Computed values

compound  case  functional  remark  result
6-atom iron nucleus on the clean monoclinic HfO2(-111) surface  most stable configuration found, no reaction with the surface  GGA-PBEsol  the same calculation in r2SCAN+rVV10 missed its lab check; rests on an intact structure that is metastable against reacting with the surface  per-atom dissociation energy of the supported cluster into isolated adatoms 1.74 eV; energy required to detach a single atom from the cluster onto the bare surface as an isolated adatom 1.96 eV
Rh6/Cu(111)  most stable configuration found, no reaction with the surface  GGA-PBEsol  the same calculation in r2SCAN+rVV10 missed its lab check  per-atom dissociation energy of the supported cluster into isolated adatoms 1.21 eV; E_f/atom, referenced to the bulk metal 1.28 eV; energy released per atom on forming the adsorbed cluster from free gas-phase atoms (positive if exothermic) 5.40 eV; fragmentation energy into adsorbed clusters of 4 and 2 atoms 2.17 eV; fragmentation energy into adsorbed clusters of 3 and 3 atoms 2.32 eV
Cu6/W(110)  most stable configuration found, no reaction with the surface  GGA-PBEsol  the same calculation in r2SCAN+rVV10 missed its lab check  per-atom dissociation energy of the supported cluster into isolated adatoms 0.27 eV; energy required to detach a single atom from the cluster onto the bare surface as an isolated adatom 0.41 eV; E_f/atom, referenced to the bulk metal -0.07 eV; energy released per atom on forming the adsorbed cluster from free gas-phase atoms (positive if exothermic) 4.14 eV; fragmentation energy into adsorbed clusters of 4 and 2 atoms 0.50 eV; fragmentation energy into adsorbed clusters of 3 and 3 atoms 0.64 eV
6-atom Al cluster on the hydroxylated α-Al2O3(0001) surface (bridging OH density 15.3 nm⁻²)  most stable configuration found, no reaction with the surface  rev-vdW-DF2  the same calculation in r2SCAN+rVV10 missed its lab check; rests on an intact structure that is metastable against reacting with the surface  per-atom dissociation energy of the supported cluster into isolated adatoms 1.14 eV; E_f/atom, referenced to the bulk metal 0.97 eV; energy released per atom on forming the adsorbed cluster from free gas-phase atoms (positive if exothermic) 2.37 eV; fragmentation energy into adsorbed clusters of 4 and 2 atoms 3.03 eV; fragmentation energy into adsorbed clusters of 3 and 3 atoms 2.41 eV
W2 cluster adsorbed on clean TiN(100)  most stable configuration found, no reaction with the surface  RPBE  the same calculation in r2SCAN+rVV10 missed its lab check  per-atom dissociation energy of the supported cluster into isolated adatoms 1.42 eV; energy required to detach a single atom from the cluster onto the bare surface as an isolated adatom 2.84 eV; E_f/atom, referenced to the bulk metal 3.46 eV; energy released per atom on forming the adsorbed cluster from free gas-phase atoms (positive if exothermic) 4.20 eV
4-atom Au cluster on single-layer hexagonal BN  most stable configuration found, no reaction with the surface  HSE06+D3(BJ)//r2SCAN+rVV10  the same calculation in r2SCAN+rVV10 missed its lab check  per-atom dissociation energy of the supported cluster into isolated adatoms 1.49 eV; energy released per atom on forming the adsorbed cluster from free gas-phase atoms (positive if exothermic) 1.80 eV; fragmentation energy into adsorbed clusters of 2 and 2 atoms 0.99 eV
3-atom tungsten cluster adsorbed on θ-TaN(0001) whose next N sites are all filled by NH  most stable configuration found, no reaction with the surface  RPBE  the same calculation in r2SCAN+rVV10 missed its lab check; rests on an intact structure that is metastable against reacting with the surface; an idealized termination  per-atom dissociation energy of the supported cluster into isolated adatoms 0.86 eV; energy required to detach a single atom from the cluster onto the bare surface as an isolated adatom 2.09 eV; E_f/atom, referenced to the bulk metal 3.22 eV; energy released per atom on forming the adsorbed cluster from free gas-phase atoms (positive if exothermic) 4.44 eV
In_3 on Ru(0001)-(2×2)-O (0.25 ML, hcp sites)  most stable configuration found, no reaction with the surface  r2SCAN+rVV10  this method missed its lab check; the slab's magnetism may be an artefact  per-atom dissociation energy of the supported cluster into isolated adatoms 0.11 eV; energy required to detach a single atom from the cluster onto the bare surface as an isolated adatom 0.15 eV; energy released per atom on forming the adsorbed cluster from free gas-phase atoms (positive if exothermic) 3.24 eV
Ta_3 on bare β-Mo2N-type tetragonal W2N(001)  most stable configuration found, no reaction with the surface  GGA-PBEsol  the same calculation in r2SCAN+rVV10 missed its lab check; rests on an intact structure that is metastable against reacting with the surface; the surface is metastable, as it has a lower form  per-atom dissociation energy of the supported cluster into isolated adatoms 0.49 eV; energy required to detach a single atom from the cluster onto the bare surface as an isolated adatom 0.97 eV; E_f/atom, referenced to the bulk metal 1.11 eV; energy released per atom on forming the adsorbed cluster from free gas-phase atoms (positive if exothermic) 7.82 eV
Au5 cluster adsorbed on clean MgO(100)  most stable configuration found, no reaction with the surface  r2SCAN+rVV10  this method missed its lab check; the program warned about an electronic state  per-atom dissociation energy of the supported cluster into isolated adatoms 1.06 eV; energy required to detach a single atom from the cluster onto the bare surface as an isolated adatom 0.94 eV; E_f/atom, referenced to the bulk metal 1.41 eV; energy released per atom on forming the adsorbed cluster from free gas-phase atoms (positive if exothermic) 2.41 eV; fragmentation energy into adsorbed clusters of 3 and 2 atoms 1.12 eV
Sb2/Mo(110)  most stable configuration found, no reaction with the surface  RPBE  the same calculation in r2SCAN+rVV10 missed its lab check  per-atom dissociation energy of the supported cluster into isolated adatoms -0.11 eV; energy required to detach a single atom from the cluster onto the bare surface as an isolated adatom -0.21 eV; energy released per atom on forming the adsorbed cluster from free gas-phase atoms (positive if exothermic) 4.02 eV
Ir6 cluster adsorbed on clean NiAl(110)  most stable configuration found, no reaction with the surface  r2SCAN+rVV10  this method missed its lab check; a larger cell may hold a lower, longer shape; rests on an intact structure that is metastable against reacting with the surface; the program warned about an electronic state  per-atom dissociation energy of the supported cluster into isolated adatoms 0.69 eV; energy required to detach a single atom from the cluster onto the bare surface as an isolated adatom 1.32 eV; E_f/atom, referenced to the bulk metal 1.19 eV; energy released per atom on forming the adsorbed cluster from free gas-phase atoms (positive if exothermic) 6.39 eV; fragmentation energy into adsorbed clusters of 4 and 2 atoms 1.71 eV; fragmentation energy into adsorbed clusters of 3 and 3 atoms 1.37 eV
molybdenum cluster (n = 4) on a graphene support  most stable configuration found, no reaction with the surface  rev-vdW-DF2  the same calculation in r2SCAN+rVV10 missed its lab check  per-atom dissociation energy of the supported cluster into isolated adatoms 3.10 eV; energy required to detach a single atom from the cluster onto the bare surface as an isolated adatom 4.38 eV; E_f/atom, referenced to the bulk metal 3.27 eV; energy released per atom on forming the adsorbed cluster from free gas-phase atoms (positive if exothermic) 3.49 eV; fragmentation energy into adsorbed clusters of 2 and 2 atoms 4.05 eV
4-atom molybdenum cluster on the bare (001) face of β-Mo2N  most stable configuration found, no reaction with the surface  RPBE  the same calculation in r2SCAN+rVV10 missed its lab check  per-atom dissociation energy of the supported cluster into isolated adatoms 0.94 eV; E_f/atom, referenced to the bulk metal 1.43 eV; energy released per atom on forming the adsorbed cluster from free gas-phase atoms (positive if exothermic) 4.22 eV
Rh4 cluster adsorbed on clean GaN(10-10)  most stable configuration found, no reaction with the surface  r2SCAN+rVV10  this method missed its lab check; a larger cell may hold a lower, longer shape  per-atom dissociation energy of the supported cluster into isolated adatoms 0.88 eV; energy required to detach a single atom from the cluster onto the bare surface as an isolated adatom 1.16 eV; E_f/atom, referenced to the bulk metal 1.77 eV; energy released per atom on forming the adsorbed cluster from free gas-phase atoms (positive if exothermic) 4.02 eV; fragmentation energy into adsorbed clusters of 2 and 2 atoms 0.74 eV
2-atom Ru nanocluster on NH2- and H-functionalized Si(100)-(2×1) (one of each per dimer, all NH2 along one edge of the row)  lowest-energy isomer located, incl. any surface reaction  r2SCAN+rVV10  this method missed its lab check; may include a change of the surface itself; an atom lies within the surface; it reacts with the surface, and a lower structure may well be missing  per-atom dissociation energy of the supported cluster into isolated adatoms 0.05 eV
6-atom nickel nucleus on the surface of monolayer WSe2  most stable configuration found, no reaction with the surface  r2SCAN+rVV10  this method missed its lab check  per-atom dissociation energy of the supported cluster into isolated adatoms 0.37 eV; E_f/atom, referenced to the bulk metal 1.89 eV; energy released per atom on forming the adsorbed cluster from free gas-phase atoms (positive if exothermic) 2.96 eV
6-atom W cluster on α-cristobalite SiO2(101) with 4.9 F per 100 Å²  most stable configuration found, no reaction with the surface  HSE06+D3(BJ)//r2SCAN+rVV10  the same calculation in r2SCAN+rVV10 missed its lab check; rests on an intact structure that is metastable against reacting with the surface  per-atom dissociation energy of the supported cluster into isolated adatoms 4.09 eV; energy released per atom on forming the adsorbed cluster from free gas-phase atoms (positive if exothermic) 4.44 eV
5-atom nickel cluster on an unsupported MoS2 monolayer with one out of 16 upper-layer S atoms missing  most stable configuration found, no reaction with the surface  rev-vdW-DF2  the same calculation in r2SCAN+rVV10 missed its lab check; each separated part has a vacancy of its own; rests on an intact structure that is metastable against reacting with the surface  per-atom dissociation energy of the supported cluster into isolated adatoms -0.61 eV; energy required to detach a single atom from the cluster onto the bare surface as an isolated adatom -0.78 eV; fragmentation energy into adsorbed clusters of 3 and 2 atoms -0.71 eV
2-atom molybdenum nucleus on the surface of monolayer MoTe2  most stable configuration found, no reaction with the surface  HSE06+D3(BJ)//r2SCAN+rVV10  the same calculation in r2SCAN+rVV10 missed its lab check; an atom lies within the surface; includes the cost of raising sunken adatoms to the surface; rests on an intact structure that is metastable against reacting with the surface  per-atom dissociation energy of the supported cluster into isolated adatoms -1.67 eV; energy required to detach a single atom from the cluster onto the bare surface as an isolated adatom -3.34 eV
a 3-atom Au cluster on monolayer WS2  lowest form found, unreacted with the surface  GGA-PBEsol  the same calculation in r2SCAN+rVV10 missed its lab check  per-atom dissociation energy of the supported cluster into isolated adatoms 1.13 eV; energy required to detach a single atom from the cluster onto the bare surface as an isolated adatom 1.21 eV; E_f/atom, referenced to the bulk metal 1.70 eV; energy released per atom on forming the adsorbed cluster from free gas-phase atoms (positive if exothermic) 2.03 eV
Ag4 cluster adsorbed on clean TaC(100)  most stable configuration found, no reaction with the surface  RPBE  the same calculation in r2SCAN+rVV10 missed its lab check  per-atom dissociation energy of the supported cluster into isolated adatoms 0.37 eV; energy required to detach a single atom from the cluster onto the bare surface as an isolated adatom 0.85 eV; E_f/atom, referenced to the bulk metal 0.48 eV; energy released per atom on forming the adsorbed cluster from free gas-phase atoms (positive if exothermic) 1.54 eV; fragmentation energy into adsorbed clusters of 2 and 2 atoms 0.97 eV
a 2-atom Al cluster on bare InP(110)  lowest form found, unreacted with the surface  HSE06+D3(BJ)//r2SCAN+rVV10  the same calculation in r2SCAN+rVV10 missed its lab check; may include a change of the surface itself; the flat form isn't level  per-atom dissociation energy of the supported cluster into isolated adatoms 0.17 eV; energy required to detach a single atom from the cluster onto the bare surface as an isolated adatom 0.33 eV
3-atom Mn cluster on clean Ge(100), p(2×2) asymmetric-dimer reconstruction  lowest-energy isomer located, incl. any surface reaction  rev-vdW-DF2  the same calculation in r2SCAN+rVV10 missed its lab check; an atom lies within the surface; may include a change of the surface itself; it reacts with the surface, and a lower structure may well be missing  per-atom dissociation energy of the supported cluster into isolated adatoms 0.33 eV
a 4-atom Ir cluster on bare TiC(100)  lowest form found, unreacted with the surface  r2SCAN+rVV10  this method missed its lab check  per-atom dissociation energy of the supported cluster into isolated adatoms 0.94 eV; energy required to detach a single atom from the cluster onto the bare surface as an isolated adatom 1.13 eV; E_f/atom, referenced to the bulk metal 1.57 eV; energy released per atom on forming the adsorbed cluster from free gas-phase atoms (positive if exothermic) 6.01 eV; fragmentation energy into adsorbed clusters of 2 and 2 atoms 1.62 eV
W2/Ir(111)  most stable configuration found, no reaction with the surface  GGA-PBEsol  the same calculation in r2SCAN+rVV10 missed its lab check  per-atom dissociation energy of the supported cluster into isolated adatoms -0.13 eV; energy required to detach a single atom from the cluster onto the bare surface as an isolated adatom -0.26 eV; E_f/atom, referenced to the bulk metal 1.86 eV; energy released per atom on forming the adsorbed cluster from free gas-phase atoms (positive if exothermic) 7.29 eV
a 4-atom Pd cluster on Co(0001)  lowest form found, unreacted with the surface  RPBE  the same calculation in r2SCAN+rVV10 missed its lab check  per-atom dissociation energy of the supported cluster into isolated adatoms 0.17 eV; energy required to detach a single atom from the cluster onto the bare surface as an isolated adatom 0.16 eV; energy released per atom on forming the adsorbed cluster from free gas-phase atoms (positive if exothermic) 3.01 eV; fragmentation energy into adsorbed clusters of 2 and 2 atoms 0.28 eV
Rh_2/WC(0001)-W (clean surface, W-terminated)  most stable configuration found, no reaction with the surface  RPBE  the same calculation in r2SCAN+rVV10 missed its lab check  per-atom dissociation energy of the supported cluster into isolated adatoms 0.01 eV; energy required to detach a single atom from the cluster onto the bare surface as an isolated adatom 0.03 eV; E_f/atom, referenced to the bulk metal -0.36 eV; energy released per atom on forming the adsorbed cluster from free gas-phase atoms (positive if exothermic) 5.35 eV
Cu6 cluster adsorbed on clean AlN(10-10)  most stable configuration found, no reaction with the surface  GGA-PBEsol  the same calculation in r2SCAN+rVV10 missed its lab check; the flat form isn't level  per-atom dissociation energy of the supported cluster into isolated adatoms 0.87 eV; energy required to detach a single atom from the cluster onto the bare surface as an isolated adatom 1.14 eV; E_f/atom, referenced to the bulk metal 0.81 eV; energy released per atom on forming the adsorbed cluster from free gas-phase atoms (positive if exothermic) 3.27 eV; fragmentation energy into adsorbed clusters of 4 and 2 atoms 1.37 eV; fragmentation energy into adsorbed clusters of 3 and 3 atoms 1.18 eV
W_6 cluster on β-Si3N4(10-10) with 4.5 NH2 and 4.5 NH groups per nm²  most stable configuration found, no reaction with the surface  rev-vdW-DF2  the same calculation in r2SCAN+rVV10 missed its lab check; may include a change of the surface itself; rests on an intact structure that is metastable against reacting with the surface  per-atom dissociation energy of the supported cluster into isolated adatoms 4.53 eV; energy required to detach a single atom from the cluster onto the bare surface as an isolated adatom 5.71 eV